First-principles data

When SnGeS2Se2 [Cm] (-1% biaxial strain in the (100) plane) is calculated with r²SCAN+D3(BJ), the volume is 23 Å³/atom.